Calculated properties

barium tantalum iridium oxide (Ba2TaIrO6) (P4/mmm), biaxially strained by +4.5% in the (001) plane, cell otherwise fixed by DFT-PBEsol => calculated bandgap 0.00 eV
PbSSeSn (R3m) by DFT-PBE => incompressibility 41 GPa